monoclinic HfO2 in P21/c, Pd on Hf's site, charge +1, spin 1/2, about C1 symmetry, nucleus: Hf with 7 O at 2.04 to 2.26 Å, 4.73 Å from the atom with the most spin | r2SCAN on HSE06 geometries (remark: hardly checked against measurements for such a metal; the isotropic part lacks core polarization) | isotropic ¹⁷⁷Hf hyperfine coupling a: -0.27 MHz | axial ¹⁷⁷Hf hyperfine coupling b (A∥ = a + 2b): 0.64 MHz
HfZrO4 in Pc, F on O's site next to N on O's site, polar orthorhombic phase, Hf and Zr in alternate (001) planes, charge -1, spin 1/2, on the O site with 1 Hf and 2 Zr at a mean 2.11 Å and the O site with 2 Hf and 2 Zr at a mean 2.19 Å, about C1 symmetry, nucleus: Hf with 7 O at 2.06 to 2.23 Å, 3.38 Å from the atom with the most spin | DD-PBE0 on HSE06 geometries (remark: hardly checked against measurements for such a metal; the isotropic part lacks core polarization) | isotropic ¹⁷⁷Hf hyperfine coupling a: 25.6 MHz | axial ¹⁷⁷Hf hyperfine coupling b (A∥ = a + 2b): -0.87 MHz